Computed values

hexagonal MoSe₄W [P6̄m2], point defect Vac_Se[0] (next to 3 Mo), 24-atom cell, μi = μi(pure element)
functional: DFT-LDA
remark: doubtful: it includes the strain energy of another functional's geometry
formation energy: 3.3 eV

SrMgF4 [Cmc21]
functional: DFT (PBE)
E_f: -3.7 eV per atom

monoclinic MgNiO₂ [C2/m], point defect Hᵢ[0], 24-atom supercell
functional: r2SCAN+rVV10
net spin magnetization integrated over the cell: 11 Bohr magnetons
largest atomic spin magnetic moment: 1.669 Bohr magnetons

Cd2SSe [P3m1], Mg substituting for Cd (site 3 of 6), 1 in 18
functional: DFT (PBEsol)
substitutional energy: -1.5 eV

GeSiN2O [Cc], Br substituting for O, 1 in 6
functional: SCAN
remark: doubtful: it includes the strain energy of another functional's geometry
substitutional energy: 5.4 eV

(112̄0)-oriented rhombohedral PdPtTe₂ surface [R3m], 8.0 Å slab
functional: DFT (PBE)
electron work function: 4.8 eV

monoclinic S₄Se₂W₃ [Cm], 2D slab, 1L
functional: r2SCAN+D3(BJ)
avg. NN distance rNN: 2.432 Å
thickness between the outermost atoms: 3.292 Å
cell length a: 3.215 Å
unit-cell edge length b: 16.69 Å

Ti2SiGe [Pmmm], Ga substituting for Si, 1 in 8
functional: AM05
electronic DOS in a window of about ±0.4 eV centered on the Fermi energy: 0.637 states/eV per atom

(110)-oriented zinc-blende CdTe surface, 9.2 Å slab
functional: revPBE+D3
computed Eg: 1.6 eV
experiment: CdTe (F-43m): band gap 1.4 eV (p-type electrode)

rhombohedral MgSnTe₄Ti [R3m], 2D slab, 2 layers thick
functional: rVV10
electronic DOS in a window of about ±0.2 eV centered on the Fermi energy: 0.511 states/eV per atom
spin polarization near the Fermi level: 55.11 %
largest atomic spin magnetic moment: 0.487 Bohr magnetons

Li2MgSnGe2 [R3m]
functional: DFT (PBE)
cell length a: 4.504 Å
cell length c: 22.08 Å
mass per unit volume: 3.879 g/cm3
avg. NN distance rNN: 2.683 Å
minimum nearest-neighbour distance: 2.607 Å

tetragonal AsBiO₄ [I4₁/a], point defect Cuᵢ[0], 24-atom supercell
functional: DFT (PBEsol)
maximum change in position of a host atom: 0.452 Å

rhombohedral CsGe₂I₆K [R3m]
functional: PET-OMAD-S (machine-learned potential)
maximum zone-centre vibrational frequency of the computational cell: 162.2 cm^-1

trigonal As₂Se₃V₃ [P31m], neutral antisite vanadium on the As sublattice, 24-atom supercell
functional: AM05
remark: doubtful
electronic DOS in a window of about ±0.4 eV centered on the Fermi energy: 0.815 states/eV per atom
spin polarization near the Fermi level: -1.56 %
net spin magnetization integrated over the cell: 1.923 Bohr magnetons
largest atomic spin magnetic moment: 1.004 Bohr magnetons

Mg2GeSiO6 [R3], neutral Si-on-Ge antisite, 40-atom cell, from the pure elements
functional: DFT (r2SCAN)
remark: doubtful: it includes the strain energy of another functional's geometry
formation energy: -2.8 eV

LiBGeO4 [I-4], neutral Cu interstitial, 35-atom cell
functional: DFT (PBE)
maximum change in position of a host atom: 0.068 Å